SiCl4 surface species on a NbSi2(10-12) slab with silicon termination by RPBE//rev-vdW-DF2 (remark: the same calculation in rev-vdW-DF2 missed its lab check) → adsorption energy E_ads (negative = bound) 0.22 eV, formation energy (gas-phase references: HCl, SiH4, H2) -2.53 eV
GaN (wurtzite), Be content 25% and Sn content 25% of cation sites, fully relaxed, single Ga24Be12Sn12N48 SQS, single domain by r2SCAN+rVV10 → clamped-ion term e33^(0) -0.72 C/m2, e33^int 1.83 C/m2, frozen-ion elastic constant C33 442 GPa
polar orthorhombic (Pca21) HfO2 with W on 6.25% of the cation sites and compensating vacancies on 3.12% of the cation sites, stress-free, one quasi-random Hf29W2O64 cell, single domain, axis 1 the long one and 3 along the polarization as counted from fluorite by PBEsol (remark: not checked against measurements) → elastic constant C44 83 GPa, elastic constant C55 85 GPa, elastic constant C66 122 GPa
neopentane adsorbed on hydroxylated α-Al2O3(0001), with 15.3 bridging OH per nm², coverage 0.73 per nm², intact by r2SCAN+rVV10 → shortest intermolecular-type (nonbonded) H···H distance, adsorbed species to surface 1.99 angstrom
Mo_Si substitutional defect at the Σ11 (113) symmetric [1-10]-tilt grain boundary in fluorite CoSi2, 1 solute atom per 0.94 nm² by RPBE (remark: not checked against measurements; the fracture surfaces are metastable) → change in Griffith work of interfacial separation per solute atom (Rice-Wang, negative if embrittling), solute kept at the site where cleavage finds it 0.58 eV
Si-Si bond cleavage in SiH2F-SiH3 (a cluster model of silicon) by F⁻ in aqueous solution, 3 additional explicit water molecules, 1 M etchant, associative mechanism by DLPNO-CCSD(T)/CBS//B3LYP-D4 plus ωB97M-V/SMD solvation (remark: this method missed its lab check; rough, as its top isn't a saddle) → maximum Gibbs energy rise from the reactants or any minimum to a later transition state at 25 °C 68.3 kJ/mol, log10 of the pseudo-first-order Eyring rate constant per bond in s⁻¹ at 25 °C and 1 mol/L etchant 0.8
clean W(110) surface, bis(tert-butylimido)bis(dimethylamido)molybdenum adsorbed on a full inhibitor layer of butylphosphonic acid (bound by BuPO3H2 → PC4H10O3* + ½ H2; 5.4 per nm²), less one molecule per cell,, simulation cell cross-section 1.48 nm² by transition-state theory on r2SCAN+rVV10 (remark: not checked against measurements; the reference layer relaxed to a lower form; with estimated vibrations) → log10[k_des,mol (s⁻¹)] at 150 °C 12.9
gaseous FeCp(CO)⁺, quintet, cation of: carbonyl(cyclopentadienyl)iron by ωB97X-D3(BJ) (remark: a ground state's spin is unsure) → net Hirshfeld charge on the Fe atom 0.47 e, Hirshfeld charge of the cyclopentadienyl ligand 0.24 e, Hirshfeld charge of the carbonyl ligand 0.29 e, Hirshfeld spin on Fe 3.49, Hirshfeld spin on Cp 0.41, spin population (Hirshfeld) of coordinated CO 0.10